{"formula": "KHf3Ni2CuSn2Sb2", "sg": "R3m", "case": "temperature: 300", "xc": "Boltzmann equation in PET-MAD, on a structure that the potential relaxed and DFT didn't", "average lattice thermal conductivity at room temperature from the Boltzmann transport equation with a machine-learned potential [W/m-K]": 2.79, "BTE-calculated κ_latt in the direction of easiest heat flow at room temperature (ML interatomic potential) [W/m-K]": 3.90, "smallest principal value of the MLIP-based BTE lattice thermal conductivity tensor at room temperature [W/m-K]": 0.57, "ratio of κ_L along the most conductive direction to that along the least conductive at room temperature (Boltzmann transport, ML interatomic potential)": 6.90, "directionally averaged lattice thermal conductivity κ_L of the isotopically pure crystal at room temperature from the phonon BTE with an ML potential [W/m-K]": 2.81, "avg. phonon linewidth/frequency (300 K, BTE, ML potential) [%]": 1.16}
{"formula": "BaWO3F2", "sg": "P21", "case": "start: r²SCAN", "xc": "G₀W₀@r2SCAN", "lowest direct QP gap from one-shot GW starting from r2SCAN [eV]": 6.07, "r2SCAN-based G0W0 direct–fundamental gap difference [eV]": 0.03}